First-principles data

RuWO5 in Amm2, +0.75% biaxial strain in the (100) plane
functional: r²SCAN
DOS(EF): 0.221 states/eV per atom

TiMoCr2C2 in P4mm
functional: GGA-PBEsol
cell volume per atom: 11 Å3/atom

ordered Hf0.5Ti0.5NbSi2 in Pmmm, under 10 GPa
functional: GGA-PBEsol
unit-cell edge length a: 3.543 Å
cell parameter along the b axis: 4.403 Å
cell length c: 7.488 Å
density: 7.455 g/cm^3
mean nearest-neighbour distance: 2.558 Å

TiV3O8 in Pmmm
functional: GGA-PBE
DOS within ~0.4 eV of EF: 0.502 states/eV per atom
spin polarisation in the vicinity of the Fermi level: 89.96 %
maximum atom-resolved spin moment: 0.863 μ_B
configurational energy (Immm ordering taken as zero): 2.305 meV atom⁻¹

ordered Sn0.5Si0.5O2 in P-421m, (001) in-plane biaxial strain of +0.75%
functional: GGA-PBE
average electron effective mass: 0.26 m_e

NiZnSn2 in P-3m1
functional: GGA-PBEsol
second-order elastic constant C13: 52.15 GPa
second-order elastic constant C33: 160.3 GPa
second-order elastic constant C44: 46.85 GPa
Poisson's ratio (Voigt–Reuss–Hill average): 0.302
longitudinal acoustic velocity (polycrystalline average): 4.179 km/s
polycrystalline shear wave velocity: 2.225 km/s

hexagonal close-packed Mg
functional: GGA-PBE
bulk resistivity × MFP, c direction: 8.824 10⁻¹⁶ Ω m²

ordered AlP0.6As0.4 in I-4m2
functional: GGA-PBE
second-order elastic constant C13: 56.08 GPa
second-order elastic constant C33: 115.9 GPa
second-order elastic constant C44: 56.50 GPa
Poisson's ratio (Voigt–Reuss–Hill average): 0.258
theoretical Vickers hardness (Hv, empirical model): 6.660 GPa
longitudinal acoustic velocity (polycrystalline average): 6.869 km/s

TiNb2TaSi4 in Pmm2, -2% uniaxial strain along [100]
functional: GGA-PBEsol
DOS within ~0.2 eV of EF: 0.441 states/eV per atom
E_strained − E_unstrained: 0.596 meV atom⁻¹
axial stress under uniaxial loading (tensile positive): -0.615 GPa

TaV5C4Si2 in P-3m1
functional: LAK
remark: doubtful: it includes the strain energy of another functional's geometry
formation energy per atom: -0.5 eV per atom

YBaCuFeO5 in P4mm, +3% axial strain in the [001] direction
functional: revPBE
DOS within ~0.2 eV of EF: 0.213 states/eV per atom
spin polarisation in the vicinity of the Fermi level: -18.54 %
maximum atom-resolved spin moment: 3.155 μ_B

ordered InP0.25Sb0.75 in Cm
functional: GGA-PBEsol
formation energy per atom: -0.1 eV per atom